First-principles data

* trigonal Sn3Zn2Sr4N8 (P-3m1): r²SCAN+rVV10, fully quasi-harmonic αV/3 at 300 K (r2SCAN, full QHA) 10.3 10⁻⁶/K